Calculated properties

With DFT-r2SCAN, we obtain for PbGe7 (space group P3m1, trigonal) a mass density of 5.959 g/cm3, an average distance from each atom to its closest neighbor of 2.495 Å, a unit-cell parameter a of 4.108 Å, a unit cell dimension c of 13.64 Å and an average nearest-neighbor distance at the 4-coordinate Pb site of 2.655 Å.
With DFT-r2SCAN, we obtain for BeTe (space group F-43m) (+1.2% biaxial strain in the (110) plane) a mass density of 4.905 g/cm3, an average distance from each atom to its closest neighbor of 2.459 Å, a smallest first-neighbour distance of tellurium of 2.459 Å, a largest Te–ligand distance in the first coordination shell of 2.476 Å and a strain perpendicular to the (110) plane of -0.528 %. Measurements on unstrained BeTe (zincblende, F-43m) find a density of 5.09 g/cm³ (calculated (X-ray) density).
With DFT-HSE06, we obtain for Ba2LaTaO6 (space group R-3) a mass density of 7.120 g/cm3, an average distance from each atom to its closest neighbor of 2.179 Å, a unit-cell parameter a of 6.141 Å, a unit cell dimension c of 14.79 Å and an average nearest-neighbor distance at the 6-coordinate La site of 2.384 Å.
Calculations on Na5HBr3F (space group Cm) with DFT-r2SCAN yield a mass density of 2.894 g/cm3, an average distance from each atom to its closest neighbor of 2.534 Å, a unit-cell parameter a of 13.07 Å, a lattice constant b of 3.853 Å, a unit cell dimension c of 9.653 Å and a cell angle beta (conventional cell) of 117.8 deg.
Calculations on AsSe2 (space group P21, monoclinic) with r2SCAN+D3(BJ) yield a mass density of 5.023 g/cm3, an average distance from each atom to its closest neighbor of 2.369 Å, a unit-cell parameter a of 7.506 Å, a lattice constant b of 10.45 Å, a unit cell dimension c of 8.161 Å and a cell angle beta (conventional cell) of 105.8 deg.
Calculations on Rh2AgGa3 (space group P4/mmm) with DFT-r2SCAN yield a mass density of 9.864 g/cm3, an average distance from each atom to its closest neighbor of 2.634 Å, a unit-cell parameter a of 2.992 Å, a unit cell dimension c of 9.831 Å and an average nearest-neighbor distance at the 14-coordinate Ga site of 2.854 Å.
Calculations on Fe2Ag2SeTe3 (space group C2, monoclinic) with DFT-r2SCAN (remark: not the ground state) yield a mass density of 5.764 g/cm3, an average distance from each atom to its closest neighbor of 2.541 Å, a unit-cell parameter a of 13.39 Å, a lattice constant b of 6.199 Å, a unit cell dimension c of 6.142 Å and a cell angle beta (conventional cell) of 116.9 deg.
Calculations on Nb2P3 (space group P-6m2, hexagonal) with DFT-r2SCAN yield a mass density of 5.440 g/cm3, an average distance from each atom to its closest neighbor of 2.372 Å, a unit-cell parameter a of 3.391 Å, a unit cell dimension c of 8.546 Å and an average nearest-neighbor distance at the 6-coordinate Nb site of 2.527 Å.
Calculations on MgZn4Se5 (space group R-3m) with DFT-r2SCAN yield a mass density of 5.908 g/cm3, an average distance from each atom to its closest neighbor of 2.667 Å, a unit-cell parameter a of 3.781 Å, a unit cell dimension c of 46.35 Å and an average nearest-neighbor distance at the 6-coordinate Se site of 2.675 Å.
Calculations on Sr2CdPSb (space group Cmc21) with DFT-HSE06 yield a mass density of 4.805 g/cm3, an average distance from each atom to its closest neighbor of 2.872 Å, a unit-cell parameter a of 4.510 Å, a lattice constant b of 16.86 Å, a unit cell dimension c of 8.004 Å and an average nearest-neighbor distance at the 6-coordinate P site of 2.934 Å.
Calculations on Zn2HgMgS4 (space group R3m, rhombohedral) with DFT-HSE06 yield a mass density of 4.551 g/cm3, an average distance from each atom to its closest neighbor of 2.390 Å, a unit-cell parameter a of 3.958 Å, a unit cell dimension c of 39.04 Å and an average nearest-neighbor distance at the 4-coordinate Mg site of 2.437 Å.
Calculations on ZnPtF4 (space group I-4, tetragonal) with DFT-PBEsol yield a mass density of 6.852 g/cm3, an average distance from each atom to its closest neighbor of 1.926 Å, a unit-cell parameter a of 6.961 Å, a unit cell dimension c of 3.366 Å and an average nearest-neighbor distance at the 4-coordinate Pt site of 1.985 Å.
With DFT-r2SCAN, we obtain for VTa4NbC6 (space group P3m1) a mass density of 12.05 g/cm3, an average distance from each atom to its closest neighbor of 2.199 Å, a unit-cell parameter a of 3.131 Å, a unit cell dimension c of 15.25 Å and an average nearest-neighbor distance at the 6-coordinate V site of 2.148 Å.
With DFT-r2SCAN, we obtain for Zn2SSe (space group P-4m2, tetragonal) a mass density of 4.762 g/cm3, an average distance from each atom to its closest neighbor of 2.372 Å, a unit-cell parameter a of 3.904 Å, a unit cell dimension c of 5.531 Å and a shortest distance between zinc and a neighbouring atom of 2.352 Å.
With DFT-HSE06, we obtain for Ga2Sr3As4 (space group C2/c, monoclinic) a mass density of 4.771 g/cm3, an average distance from each atom to its closest neighbor of 2.687 Å, a unit-cell parameter a of 13.57 Å, a lattice constant b of 10.53 Å, a unit cell dimension c of 6.841 Å and a cell angle beta (conventional cell) of 90.19 deg. In the lab, it shows a density of 4.847 g/cm³ (single crystal, 200 K, calculated from X-ray cell).
Calculations on K4ZnSb2 (space group R-3m) with DFT-HSE06 yield a mass density of 2.535 g/cm3, an average distance from each atom to its closest neighbor of 3.118 Å, a unit-cell parameter a of 6.040 Å, a unit cell dimension c of 28.93 Å and a mean first-shell distance ⟨R⟩ for the K site of 3.679 Å.